Computed values

At the DFT-PBEsol level, Cu/Co1/Ni3/Co1/Rh1/Pd1/Zn1 at +2% strain shows an energy cost of straining the magnet and cap of 1.58 J m⁻².

At the DFT-r2SCAN level, full-Heusler YPd2Bi (111) shows a work function Φ of 4.49 eV.